Simulation summary

At the DFT-HSE06 level, C<sub>2</sub>N<sub>3</sub>Ru<sub>2</sub>W<sub>3</sub> in P-6m2 (remark: doubtful) shows a V/N of 10.0 Å³ per atom.
According to DFT-r2SCAN, ordered Sc<sub>0.25</sub>Al<sub>0.75</sub>N in Amm2 (-1.6% uniaxial strain along [010]) has a strain energy of 2.251 meV per atom and a longitudinal stress in uniaxial tension (+) or compression (−) of -3.909 GPa.
At the PET-OMat-S (machine-learned potential) level, AuCa₂N in R-3m, no. 166 shows a formation energy from the elements of -0.82 eV atom⁻¹.
At the LAK level, AlGa3N2Sb2 in P3m1 (remark: doubtful: it includes the strain energy of another functional's geometry) shows a formation energy from the elements of -0.04 eV atom⁻¹.
At the PET-OMat-S (machine-learned potential) level, ordered Sn<sub>0.375</sub>Ge<sub>0.625</sub> in I-42m shows a V/N of 22.7 Å³ per atom.
At the rVV10 level, hafnium platinum selenide (Hf<sub>2</sub>PtSe<sub>6</sub>) in P-3m1 (on the lattice of Hf2PtS6) (remark: without LO-TO splitting) shows a highest-frequency Γ mode without LO–TO splitting of 240 1/cm.
According to MS-B86bl, hafnium zirconium selenide (Hf<sub>2</sub>ZrSe<sub>6</sub>) in R-3 (remark: doubtful: it includes the strain energy of another functional's geometry) has a formation energy from the elements of -1.32 eV atom⁻¹.
According to SCAN, Pt5CdP in P4/mmm has a formation energy from the elements of -0.42 eV atom⁻¹.
At the SCAN level, CaI<sub>6</sub>RbSb in P312 (remark: doubtful: it includes the strain energy of another functional's geometry) shows a formation energy from the elements of -1.30 eV atom⁻¹.
According to rVV10, GaBr2I in C2/m has a calculated energy band gap of 1.32 eV.
At the DFT-HSE06 level, Rb3ClBr2 in P-3m1 shows a calculated energy band gap of 5.51 eV.
At the PET-MAD-S 1.6 (machine-learned potential) level, F<sub>6</sub>GeScTl in P312 shows a V/N of 18.9 Å³ per atom.